DFT results

Within r²SCAN, an O atom (bonded to 4 Ga; to 3 Ga without the defect; 2.64 Å from the defect) at an O vacancy holding one H (charge -1; as H on metal; the missing O was bonded to 3 Ga; nearest metals Ga at 1.5 Å, Ga at 1.6 Å, Ga at 2.1 Å, Ga at 2.7 Å and Ga at 3.4 Å) in amorphous In-Ga-Zn oxide (In:Ga:Zn = 1:4:1) (remark: not checked against measurements; a learned potential made the glass; metals trap two of the electrons, and in HSE06 such forms are almost never as stable as charge +1; without the cell's charged background, about 0.2 eV higher per unit of positive charge; with the core hole its sign may differ) is found to have an initial-state O 1s binding-energy shift (relative to its element's mean in the defect-free film) of 0.53 eV and an initial-state O 1s binding-energy shift (relative to the same atom without the defect) of 0.33 eV.
Within RPBE, tetragonal Ag₂SrSi₂ in No. 139 (remark: not checked against measurements) is found to have a squared Drude plasma energy (along a) of 22.3 eV² and a squared Drude plasma energy (along c) of 34.1 eV².
Within transition-state theory on optB88-vdW//r2SCAN+rVV10, the reaction O-H* + MoO2Cl2 → O-MoO2Cl* + HCl at a full inhibitor layer of acetylacetone (enol) (bound by Hacac + OH* → C5H7O2* + H2O; 3.3 per nm²) on amorphous HfO₂ with 6.7 OH/nm² (lateral cell area 1.19 nm², under 10 Pa of gas) (remark: not checked against measurements; from a constrained structure, not a true saddle; one patch of a glass that a learned potential made; with estimated vibrations) is found to have a log10 of the net rate per site in s⁻¹, ignoring competing reactions (250 °C) of -3.2, a log10 of the net rate per site in s⁻¹, ignoring competing reactions (400 °C) of -2.7 and a log10 of the net rate per site in s⁻¹, ignoring competing reactions (550 °C) of -2.3.
An O atom (neighbours In at 2.12 Å (which has 5 O), In at 2.15 Å (5 O), In at 2.24 Å (4 O), In at 2.43 Å (5 O); 2.59 Å from the defect) at interstitial H (charge -1; as H on metal; nearest metals In at 1.9 Å, In at 1.9 Å, In at 2.6 Å, In at 2.6 Å and In at 3.8 Å) in non-crystalline In₂O₃ was studied in HSE06 on r2SCAN geometries (remark: such values missed their lab check; a learned potential made the glass; usually not the lowest form at this charge), where its quadrupole coupling C_Q of ¹⁷O equals 2.15 MHz and its field-gradient asymmetry η equals 0.65.
Germanium incorporated on the silicon sublattice next to an oxygen self-interstitial in alpha-quartz SiO₂ in No. 154 (charge +1, spin 1/2, about C1 symmetry, nucleus: Si with 4 O at 1.60 to 1.63 Å, 4.71 Å from the atom with the most spin) was studied in r2SCAN on HSE06 geometries, where its net spin on the atom (in its Voronoi cell) equals 0.001 electrons.
The reaction OH* + H2 → H* + H2O on TiN(111) with a full monolayer of O at the next-layer N lattice sites and 1/3 ML H bonded to O (lateral cell area: 0.93 nm²) was studied in rev-vdW-DF2//r2SCAN+rVV10 (remark: r2SCAN+rVV10 missed its lab check on barriers), where its activation barrier (from the adsorbed state) equals 2.62 eV and its transition-state energy (relative to the separated reactants) equals 2.54 eV.
Within rev-vdW-DF2, an Ag(110) substrate with a pseudomorphic Pd coating (remark: the same calculation in r2SCAN+rVV10 missed its lab check on wetting) is found to have an energy per atom to add monolayer 1 from the unstrained bulk metal (negative if it wets) of 0.31 eV, an energy per atom to add monolayer 2 from the unstrained bulk metal of 0.16 eV, an energy per atom to add monolayer 3 from the unstrained bulk metal of 0.08 eV, a change in surface energy from the first monolayer, against the bulk metal of 0.41 J/m², a binding energy per atom of the first monolayer against free atoms (positive if bound) of 3.72 eV and an energy per atom to bury the first monolayer under the substrate's top layer of -0.37 eV.
a (110)-oriented TiO₂/GeO₂ superlattice in the rutile structure (3 and 1 cation planes in turn, stress-free, space group Pmmm, the ideal rutile cell's axes a ≤ b) was studied in GGA-PBEsol (remark: not checked against measurements), where its lattice constant a equals 4.560 Å, its lattice constant b equals 4.560 Å, its lattice constant c equals 2.921 Å and its volume per formula unit equals 30.37 Å³.
Within ωB97M-V without VV10//ωB97X-D3(BJ), gaseous MgH(tBu) (name: (tert-butyl)hydridomagnesium) is found to have a dipole moment of 0.26 D.
A substitutional iron dopant in diamond-cubic Ge was studied in HSE (remark: a further charge may be stable; this method missed its lab check), where its highest stable charge equals 0.00 e.
La/Ta co-substituted Pca2₁ Hf₀.₅Zr₀.₅O₂ (La on 3.12% of cation sites, Ta on 3.12% of cation sites) (zero stress, single Hf₁₅Zr₁₅LaTaO₆₄ SQS, single domain, axis 1 ∥ long axis, axis 3 ∥ P (fluorite reference)) was studied in r²SCAN (remark: not checked against measurements), where its elastic constant C11 equals 340 GPa, its elastic constant C22 equals 393 GPa, its elastic constant C33 equals 379 GPa, its elastic constant C23 equals 129 GPa, its elastic constant C13 equals 99 GPa and its elastic constant C12 equals 133 GPa.
Within r²SCAN, Ce-doped tetragonal Hf₀.₂₅Zr₀.₇₅O₂ (P42/nmc) with 3.12% of the cation sites substituted (no applied stress, one SQS realization with cell contents Zr₂₄Hf₇CeO₆₄) (remark: not checked against measurements) is found to have a mean optical permittivity of 5.07.
Within GGA-PBEsol, random substitution of aluminum by nickel in cubic AlNi in No. 221 (11.8 defects per 100 lattice sites, i.e. 24% of the Al sublattice) (remark: a cell changed shape, which a film might not allow) is found to have a shortest distance from Al to the nearest Al of 2.66 Å, a shortest distance from Al to the nearest Ni of 2.36 Å and a shortest distance from Ni to the nearest Ni of 2.38 Å.
Within r2SCAN+rVV10//rev-vdW-DF2, the dissociation of adsorbed SiH₃SiH₂SiH₂ into adsorbed SiH₃SiH₂ and SiH₂ on Si-terminated hexagonal MoSi₂(10-11) (remark: not checked against measurements; a bond is so stretched that an adsorbate may be little more than its pieces) is found to have a reaction energy (each species adsorbed separately) of -0.73 eV.
a free-standing (100) film of 8 cation layers cut from polar orthorhombic (Pca21) Hf0.5Zr0.5O2 (polar axis c, Hf and Zr in alternate planes, with 2 H2O taken up on each face per 26 Å² cell) was studied in one-shot HSE06 on r2SCAN+rVV10 orbitals and geometries (remark: not checked against measurements; sensitive to the arrangement of H; the k-mesh can miss a band edge), where its ionisation energy (polarization's positive face) equals 6.80 eV, its ionisation energy (polarization's negative face) equals 7.24 eV, its electron affinity (polarization's positive face) equals 1.12 eV, its electron affinity (polarization's negative face) equals 1.56 eV and its calculated band gap (counting any surface states) equals 5.7 eV.
Within r2SCAN+rVV10, (Lu, Ta):Hf₀.₅Zr₀.₅O₂, antipolar orthorhombic Pbca, Lu/(all cations) = 6.25%, Ta/(all cations) = 6.25% (no applied stress, one SQS realization with cell contents Hf₁₄Zr₁₄Lu₂Ta₂O₆₄) (remark: not checked against measurements) is found to have a shortest edge of the pseudocubic cell of 5.013 Å, a middle edge of the pseudocubic cell of 5.069 Å and a longest edge of the pseudocubic cell of 5.238 Å.